{"compound": "NiZnSb", "space_group": "No. 216", "system": "isolated Zr impurity", "method": "DFT (r2SCAN)", "remark": "it replaces Zn; with a chemical potential of -0.22 eV for the replaced atom", "solution enthalpy referenced to the pure solute element [eV]": -1.55}
{"compound": "NbAs", "space_group": "No. 109", "system": "isolated Sc impurity", "method": "DFT (r2SCAN)", "remark": "it replaces Nb; with a chemical potential of -1.35 eV for the replaced atom", "solution enthalpy referenced to the pure solute element [eV]": -1.64}
{"compound": "Ti3P-type Nb₃Si", "system": "isolated As impurity", "method": "DFT (r2SCAN)", "remark": "it replaces Si; with a chemical potential of -1.97 eV for the replaced atom", "solution enthalpy referenced to the pure solute element [eV]": -2.20}
{"compound": "Ti₂CN", "space_group": "No. 123", "system": "isolated Ag impurity", "method": "DFT (r2SCAN)", "remark": "it replaces Ti; with a chemical potential of -2.06 eV for the replaced atom", "solution enthalpy referenced to the pure solute element [eV]": 4.96}
{"compound": "DyNi₂Ga₃", "space_group": "No. 191", "system": "isolated Te impurity", "method": "DFT (r2SCAN)", "remark": "it replaces Dy; with a chemical potential of -1.55 eV for the replaced atom", "solution enthalpy referenced to the pure solute element [eV]": 0.51}
{"compound": "cubic Ti₂C", "system": "dilute B-for-C substitution", "method": "DFT (r2SCAN)", "remark": "with a chemical potential of -2.26 eV for the replaced atom", "solution enthalpy referenced to the pure solute element [eV]": -0.88}
{"compound": "filled β-Mn-type Mo₃Pd₂N", "system": "isolated V impurity", "method": "DFT (r2SCAN)", "remark": "it replaces Mo; with a chemical potential of -0.08 eV for the replaced atom", "solution enthalpy referenced to the pure solute element [eV]": -0.65}
{"compound": "Mo₃S₄", "space_group": "No. 148", "system": "isolated In impurity", "method": "DFT (r2SCAN)", "remark": "it replaces S; with a chemical potential of -1.47 eV for the replaced atom", "solution enthalpy referenced to the pure solute element [eV]": 0.32}
{"compound": "anti-ThCr2Si2-type La₂BiO₂", "system": "isolated S impurity", "method": "DFT (r2SCAN)", "remark": "it replaces Bi; with a chemical potential of -1.52 eV for the replaced atom", "solution enthalpy referenced to the pure solute element [eV]": -2.79}
{"compound": "Sr2RhO4", "space_group": "I41/acd", "system": "dilute Al solute", "method": "DFT (r2SCAN)", "remark": "it replaces Rh; with a chemical potential of -1.2 eV for the replaced atom", "solution enthalpy referenced to the pure solute element [eV]": -6.78}
{"compound": "white tin (Sn)", "system": "isolated Co impurity", "method": "DFT (r2SCAN)", "remark": "it replaces Sn", "solution enthalpy referenced to the pure solute element [eV]": 1.33, "change in volume on solute incorporation [Å³ per solute atom]": -16.9, "magnetic moment m of the solute [μB]": 1.0}
{"compound": "Ti6Si2B", "space_group": "P-62m", "system": "dilute Cu solute", "method": "DFT (r2SCAN)", "remark": "it replaces Si; with a chemical potential of -2.23 eV for the replaced atom", "solution enthalpy referenced to the pure solute element [eV]": 0.46}